DFT results

Formula & Case & Method & Remark & Isotropic hyperfine interaction constant of the ¹⁷O nucleus [MHz] & ¹⁷O hyperfine tensor eigenvalue closest to zero [MHz] & Intermediate-magnitude principal value of the ¹⁷O hyperfine tensor [MHz] & Largest-magnitude principal value of the ¹⁷O hyperfine tensor [MHz] \\
\hline
amorphous InGaZnO$_4$ (a-InGaZnO$_4$) & O atom (neighbours Ga at 1.82 Å (which has 3 O), Ga at 1.83 Å (4 O), In at 2.17 Å (6 O); 2.75 Å from the defect) at an O vacancy (charge +1; the missing O was bonded to 1 Ga and 3 Zn; nearest metals Ga at 1.6 Å, Zn at 2.0 Å, Zn at 2.7 Å, Zn at 2.8 Å and Ga at 3.6 Å) & DFT (r2SCAN) & not checked against measurements; a learned potential made the glass; this form is never the stable one in HSE06 & -28.8 & -17.2 & -17.6 & -51.6 \\